Simulation summary

Formula & Symmetry & Case & Functional & Remark & Result \\
\hline
Nb$_{3}$CN$_{2}$(0 1 0) slab & #4 & 15.6 Å thick film & r2SCAN & - & surface energy σ 2.4 J/m^2 \\
AgYS$_{2}$(1 0 0) slab & #10 & 6.5 Å thick film & HSE06 & - & calculated lowest direct band-gap energy E$_{dir}$ 2.977 eV \\
BiCd$_{2}$AcO$_{6}$ & #146 & - & r2SCAN & - & a-axis lattice constant 5.846 angstrom; c-axis lattice parameter 15.44 angstrom \\
NbTiSi$_{4}$ & #12 & - & mBEEF & doubtful: it includes the strain energy of another functional's geometry & E$_{f}$ -0.4 eV/atom \\
CuFeHf$_{2}$ & #225 & - & PBEsol & - & elastic tensor component C$_{12}$ 132.3 GPa; elastic tensor component C$_{44}$ 58.41 GPa; maximum site-projected spin moment 0.480 Bohr magnetons; Hill-averaged Poisson ratio 0.355; polycrystalline longitudinal elastic wave velocity v$_{l}$ 4.255 km s⁻¹; transverse elastic wave velocity in the polycrystal 2.015 km s⁻¹ \\
cubic MoBaO$_{3}$ & - & Ca-on-Mo substitution, substituted fraction x = 1/8 & rev-vdW-DF2 & - & N(E) within ~0.4 eV of E$_{F}$ 0.364 states/eV per atom \\
mcbirneyite (V$_{2}$Cu$_{3}$O$_{8}$) & - & Mn-on-Cu substitution (4-fold site), substituted fraction x = 1/6 & r2SCAN & - & cell spin magnetic moment 8 Bohr magnetons; maximum site-projected spin moment 3.387 Bohr magnetons \\
ordered Ba$_{2}$Hf$_{0.5}$Zr$_{0.5}$O$_{4}$ & #65 & - & SCAN & doubtful: it includes the strain energy of another functional's geometry & mixing energy relative to Ba$_{2}$ZrO$_{4}$ and Ba$_{2}$HfO$_{4}$ in the I4/mmm structure -0.151 meV atom⁻¹ \\
SnGeBi$_{2}$Se$_{5}$(0 1 0) slab & #8 & 5.8 Å thick film & LDA & doubtful: it includes the strain energy of another functional's geometry & surface energy σ 0.2 J/m^2 \\
BiLaCa$_{2}$O$_{6}$(11$\bar{2}$0) slab & #148 & 9.0 Å thick film & HSE06 & - & surface energy σ 0.9 J/m^2 \\
Hf2VC3 & I4/mmm & (110) surface, 6.7 Å film & PBEsol & - & N(E) within ~0.2 eV of E$_{F}$ 0.327 states/eV per atom \\
SnLi$_{2}$Na$_{2}$O$_{4}$ & #2 & - & HSE06 & - & median optical transition energy 10.52 eV \\
Zn$_{5}$Pd$_{6}$Mg(0 1 0) slab & #65 & 18.4 Å thick film & vdW-DF3-opt1 & - & WF 4.7 eV \\
Si$_{3}$C & #63 & - & MS-PBEl & - & N(E) within ~0.2 eV of E$_{F}$ 0.074 states/eV per atom \\
HfCs$_{2}$Br$_{2}$Cl$_{3}$I & #42 & - & PBEsol & - & polycrystalline longitudinal elastic wave velocity v$_{l}$ 2.018 km s⁻¹; transverse elastic wave velocity in the polycrystal 1.144 km s⁻¹; Debye temperature Θ$_{D}$ from the average sound velocity 115.9 K \\
CuAu-type InCuS$_{2}$ & - & Re-on-In substitution, substituted fraction x = 1/8 & PBEsol & - & substitution energy E$_{sub}$ 2.8 eV \\